- sapphire (Al2O3), F-on-O substitution neighboring an Al monovacancy, charge 0, spin 1, about C1 symmetry: HSE06 combined contribution of all aluminum atoms to the net spin magnetisation -0.03 electrons, combined contribution of all fluorine atoms to the net spin magnetisation 0.00 electrons, combined contribution of all oxygen atoms to the net spin magnetisation 2.02 electrons